Calculated properties

| Compound | Symmetry | Method | Elastic constant C13 [GPa] | Elastic constant C33 [GPa] | Elastic constant C44 [GPa] | Poisson's ratio (Hill average) |
|---|---|---|---|---|---|---|
| PdAgSn2 | P-3m1, #164 | DFT (PBEsol) | 70.07 | 147.1 | 48.20 | 0.381 |